First-principles data

Compound	Space group	System	Functional	Result
orthorhombic NiPdGe2	Pmn2_1	(100) facet, film thickness 7.0 Å	PBEsol	average nearest-neighbor distance ⟨d_NN⟩ 2.365 Å; vertical distance between the film's topmost and bottommost nuclei 5.258 Å; shortest interatomic contact 2.288 Å
trigonal CsSbP2O8	P-3	neutral P vacancy defect, 36-site supercell, all Δμ = 0 relative to the elemental phases	PBEsol	formation enthalpy 11.0 eV
triclinic ZrHf3O8	P1	-	HSEsol	calculated largest energy gap near the Fermi level 5.649 eV; calculated HOMO-LUMO gap 5.649 eV
orthorhombic MoW3S8	Pmm2	neutral S vacancy defect (site 4 of 4), 24-atom supercell	PBE+D3(BJ)	average outward displacement of the defect's nearest neighbors -0.042 Å; displacement d_max of the most displaced host atom 0.051 Å